First-principles data

With r²SCAN, we obtain for ordered Ba<sub>2</sub>HgAs<sub>0.5</sub>P<sub>1.5</sub> (#8) a formation enthalpy of -1.02 eV/atom.

Calculations on ScPt<sub>2</sub>Si<sub>2</sub> (#129) with r²SCAN yield a formation enthalpy of -1.03 eV/atom.

Calculations on ordered UNI<sub>0.75</sub>Cl<sub>0.25</sub> (#107) with PBEsol yield a formation enthalpy of -1.47 eV/atom.

Calculations on CaScCu<sub>2</sub>Ge<sub>2</sub> (#164) with MACE-MPA-0 (machine-learned potential) yield a formation enthalpy of -0.57 eV/atom.